Computed values

1. amorphous oxide of Ga and Zn in the atomic ratio 1:2, Zn atom (bonded to 4 O; 3.98 Å from the defect) at an O vacancy (charge +2; the missing O was bonded to 1 Ga and 2 Zn; nearest metals Zn at 2.4 Å, Ga at 2.4 Å, Zn at 3.0 Å, Zn at 3.2 Å and Zn at 3.5 Å): r²SCAN (remark: not checked against measurements; a learned potential made the glass; without the cell's charged background, about 0.2 eV higher per unit of positive charge; with the core hole its sign may differ) initial-state Zn 1s binding-energy shift (relative to its element's mean in the defect-free film) -0.48 eV, initial-state Zn 1s binding-energy shift (relative to the same atom without the defect) -0.31 eV
2. β-Si₃N₄(101̄0) with surface group densities of 4.5 nm⁻² for NH₂ and 4.5 nm⁻² for NH, etch step (*N)2SiF2 + HF(g) → (*N)SiF3 + *NH (HF breaking the Si-N back bond, with a neighbouring group of the surface as the proton's relay; once the site has reacted with 1 HF), lateral cell size: 1.32 nm²: HSE06-D3(BJ)//r2SCAN+rVV10 (remark: not checked against measurements) adsorption energy before reaction (negative if bound) -0.87 eV, reaction energy (from the separated reactants to the product) -1.02 eV
3. Hf₀.₂₅Zr₀.₇₅O₂ with the monoclinic P21/c structure, Ca acceptors on 3.12% of the cation sublattice, O-site vacancies (1.56%) providing charge compensation, fully relaxed Zr₂₄Hf₇CaO₆₃ supercell, one special quasi-random structure: HSE06 on r2SCAN+rVV10 geometries (remark: not checked against measurements) highest filled level relative to the polar Pca21 phase's (aligned at the anions) 0.01 eV, lowest empty level relative to the polar Pca21 phase's (aligned at the anions) 0.16 eV
4. bare Si(001) slab with the (2×1) reconstruction, band of the umbrella of CH3 bonded to Ge (one mode per cell) at the reacting site after the step GeH3CH3(g) → GeH2CH3* + H* (at the two atoms of one dimer (bare Si and bare Si)), slab model with a cell area of 2.4 nm²: r2SCAN+rVV10 (remark: the product may have lower forms) harmonic wavenumber 1246 cm-1, harmonic wavenumber with D in place of H 967 cm-1
5. amorphous oxide of In and Ga in the atomic ratio 1:5, Ga atom (with a share of the trapped electrons; neighbours O at 1.89, 1.91 and 1.92 Å; nearest metal Ga at 2.44 Å; 4.76 Å from the defect) at interstitial H (charge -1; as a hydroxyl; nearest metals Ga at 2.2 Å, In at 2.6 Å, Ga at 2.8 Å, Ga at 2.8 Å and Ga at 3.1 Å): LAK ΔSCF on r2SCAN geometries (remark: not checked against measurements; a learned potential made the glass; metals trap two of the electrons, and in HSE06 such forms are almost never as stable as charge +1; includes a lasting rearrangement of the glass; without the cell's charged background, about 0.2 eV higher per unit of positive charge) core-level Ga 2p binding-energy shift (relative to its element's mean in the defect-free film) -0.82 eV
6. reaction Rh(cod)(Cp)* → Rh(cyclo[CCH2CH2CHCHCH2CH2CH])(Cp)* + H* on Rh(211) precovered with 7.9 NH per nm², 1.78 nm² cell, cod: 1,5-cyclooctadiene: harmonic transition-state theory on RPBE//rev-vdW-DF2 (remark: may be too fast, as any rise to the separated fragments isn't counted; the reactant is unbound in this method, so this means little) log10 of the forward rate constant in s⁻¹ (200 °C) -6.4, log10 of the forward rate constant in s⁻¹ (300 °C) -3.1, log10 of the forward rate constant in s⁻¹ (400 °C) -0.8
7. amorphous InGaZnO₄ with a surface OH density of 6.9 nm⁻², band of the bend of OH bonded to Al and In (the higher in wavenumber of 2 such; one mode per cell) at the reacting site before the step O-AlCl2* + H2O → O-AlCl(OH)* + HCl (earlier: AlCl3 monomer binds at O-H and loses Cl as HCl), slab model with a cell area of 1.2 nm²: GGA-PBEsol (remark: not checked against measurements; one small patch, and a learned potential made the glass; rough, from few k-points) infrared intensity (per cell, summed over both in-plane directions) 63 km/mol
8. amorphous In-Ga-Zn-O (In:Ga:Zn = 2:1:3), In atom (bonded to 5 O and 1 H; to 6 O without the defect; 2.23 Å from the defect) at an O vacancy holding one H (charge +1; as H on metal; the missing O was bonded to 1 In, 1 Ga and 2 Zn; nearest metals Zn at 1.8 Å, Zn at 1.9 Å, In at 2.2 Å, Ga at 2.3 Å and Zn at 3.4 Å): r²SCAN (remark: not checked against measurements; a learned potential made the glass; without the cell's charged background, about 0.2 eV higher per unit of positive charge; with the core hole its sign may differ) initial-state In 1s binding-energy shift (relative to its element's mean in the defect-free film) -0.20 eV, initial-state In 1s binding-energy shift (relative to the same atom without the defect) 0.56 eV
9. post-reactive complex for TaH(CH₃O)₄ + SiH₄ → TaH₂(CH₃O)₃ + SiH₃OCH₃ (ligand exchange, gas phase), 2S+1 = 1: ωB97X-D3(BJ) Ta-O distance (bond that the reaction breaks) 2.29 Å, Ta-O Mayer bond order (bond that the reaction breaks) 0.27, Si-H distance (bond that the reaction breaks) 2.06 Å, Si-H Mayer bond order (bond that the reaction breaks) 0.20, Ta-H distance (bond that the reaction forms) 1.84 Å, Ta-H Mayer bond order (bond that the reaction forms) 0.75
10. Ga vacancy with added H near the interface of SiO₂ on the polar faces of GaN, at a depth of 3.3 Å in GaN, measured from interface 1 between its Ga face (0001) and SiO₂: HSE (remark: one site in one model; the defect moves or rebonds away from this site; this method missed its lab check) isotropic N-14 hyperfine coupling of the atom with the most spin (charge state +3) 16.8 MHz
11. otherwise adsorbate-free InN(101̄0) surface, reaction OH* + H* → O* + H2(g) (elimination from an adsorbed fragment; the group's H leaves with the other site's H) at two bonded surface atoms (In-OH and N-H), 1.61 nm² simulation cell: rev-vdW-DF2//r2SCAN+rVV10 (remark: not checked against measurements; a spin crossing wasn't calculated; the surface rearranged as it relaxed) activation barrier (from the start of the path) 4.81 eV
12. AlAs (space group F-43m), recoiling Al atom, bonded to 4 As, 144-atom cell at 0 K, kicked along [0.34 0.92 -1], 49° from pointing at a bonded neighbour, on a line that passes 1.0 Å from the Al atom 3.9 Å ahead, one trajectory after a recoil of 9.95 eV: r2SCAN molecular dynamics potential energy over the perfect crystal's (at 37.57 fs) 5.24 eV, potential energy over the perfect crystal's (at 55.51 fs) 6.87 eV, potential energy over the perfect crystal's (at 80.81 fs) 7.62 eV, potential energy over the perfect crystal's (at 124.64 fs) 8.27 eV, potential energy over the perfect crystal's (at 183.08 fs) 7.08 eV, potential energy over the perfect crystal's (at 270.73 fs) 7.24 eV
13. V_N–H complex near the Si₃N₄/polar GaN interface, at a depth of 1.4 Å in GaN, measured from interface 1 between its Ga face (0001) and Si₃N₄: HISS (remark: one site in one model; the passivant doesn't stay bonded at the defect; its depth differs with its charge; not checked against measurements) passivation reaction energy (negative if exothermic) exchanging atoms with H2 molecules (Fermi level at mid-gap of GaN) -0.60 eV
14. gaseous BiH, name: bismuth monohydride: binary-encounter-Bethe (BEB) theory on G0W0 levels//ωB97X-D3(BJ) (remark: not checked against measurements) total electron-impact ionization cross section at 70 eV 5.67 Å², total electron-impact ionization cross section at 100 eV 5.02 Å², total electron-impact ionization cross section at 200 eV 3.49 Å², total electron-impact ionization cross section at 500 eV 1.85 Å², total electron-impact ionization cross section at 1000 eV 1.08 Å²
15. diamond-cubic Ge (space group Fd3̄m, #227), Co in an interstitial position (Coᵢ), +1 charge state with 2 unpaired e⁻: PBEsol (partly with r2SCAN force constants) + T-matrix (remark: not checked against measurements; leaves out scattering by the defect's spin or reorientation; the host's gap nearly or wholly closes in this functional; sensitive to a small gap between the defect's levels) lowest resonant phonon-scattering frequency (sharp or broad, from the scattering phase shifts) 1.6 THz
16. reaction Si3H8* → SiH3SiHSiH3* + H* on Si-terminated MnP-type RhSi(011) (axes b < a < c) precovered with 4.4 PF3 per nm², periodic surface cell of 1.58 square nanometres: rev-vdW-DF2 (remark: this method missed its lab check on clean surfaces' barriers) energy of the transition state relative to the gas-phase reactant 0.13 eV